Calculated properties

We ran HISS on a regular Si-Si bond near the SiO2/Si(001) interface (model 3) (1.6 Å into the Si from interface 1, total charge 0, reaction: Si-Si + H2 → Si-H + H-Si) (remark: one path at one site in one model; not checked against measurements) and found that its saddle-point energy relative to the neutral site and H2 at infinite separation is 2.69 eV and its FS energy referenced to the separated reactants, neutral site and gas-phase H2 is 0.76 eV.
When the ionization of aqueous C4H6O6 to C4H5O6⁻ and H⁺ (ligand, in any protonation state: L-tartrate) is calculated with ωB97M-V/SMD//B3LYP-D4 with no outer waters and a literature proton hydration energy (remark: this method missed its lab check; the method's mean absolute error on like measurements is 3.0 log units), the dissociation constant (pKa, 25 °C) is 1.7 and the standard reaction Gibbs energy at 25 °C is 9.8 kJ/mol.